Computed values

Within r2SCAN0, Hf7 O16 Sc1 [Fm-3m] is found to have a volumetric mass density of 10.05 g/cc.
Within HSEsol, Be15 Cd1 Cu8 Ga8 Te32 [P-4] is found to have a volumetric mass density of 5.70 g/cc and an energy above the convex hull of competing phases of 19 meV atom⁻¹.
Within r²SCAN, Mg5 Rh2 [P63/mmc] is found to have a volumetric mass density of 4.29 g/cc, an energy above the convex hull of competing phases of 10 meV atom⁻¹, a cohesive energy of 3.15 eV/atom and a density of states at the Fermi level of 0.34 per eV per atom.
Within r²SCAN, Al1 Nb8 O32 Pr7 [C2] is found to have a volumetric mass density of 5.90 g/cc and an energy above the convex hull of competing phases of 60 meV atom⁻¹.